Simulation summary

| Compound | System | Method | Remark | Lattice constant a [Å] | Lattice constant c [Å] |
|---|---|---|---|---|---|
| h-BN-like GaN with 8.33% B substitution on the cation sublattice, layers constrained to be planar | ε_xx = ε_yy = +3% referred to the wurtzite phase's (0001) plane, one SQS realization, Ga₄₄B₄N₄₈ | r2SCAN+rVV10 | not checked against measurements | 3.219 | 4.907 |